Computed values

Formula & Space group & Case & Method & Calculated band gap [eV] \\
\hline
orthorhombic IrGa₂O₆ & Pnnm, no. 58 & - & hybrid DFT (HSE06) & 0.00 \\
Ti₂TaMo₃ & - & slab model of the (110) surface, about 9 Å thick & HISS & 0.00 \\